Computed values

Formula	Symmetry	Case	Method	Result
Ni4As3Bi	Imm2, No. 44	(100) slab, 9.2 Å film	LDA	density of states N(E) averaged over approximately E_F ± 0.2 eV 0.466 states/eV per atom
ZrTaC2	R-3m, No. 166	point defect W_Ta, 25% W	GGA-PBEsol	density of states N(E) averaged over approximately E_F ± 0.4 eV 0.296 states/eV per atom
monoclinic WP2	-	(110) slab, 11.6 Å film	GGA-PBEsol	E_surf 1.6 J/m^2
CrMn2O6	Cmce, No. 64	sheet, 1 layer	PBE+D3(BJ)	IP 7.3 eV
Al3P2As	Imm2	neutral P interstitial, 30-atom cell	LDA	theoretical widest DOS gap near the Fermi level E_F 0.736 eV; theoretical E_LUMO − E_HOMO 0.000 eV
rock-salt YN	Fm-3m	(001) surface, 9.8 Å film	HSE06@PBE	IP 3.9 eV
W2MoGe2Si4	Fmm2, No. 42	(100) slab, 4.6 Å film	GGA-PBEsol	density of states N(E) averaged over approximately E_F ± 0.2 eV 0.623 states/eV per atom
niccolite (NiAs)	-	(10-10) slab, 6.3 Å film	GGA-PBE	E_surf 0.8 J/m^2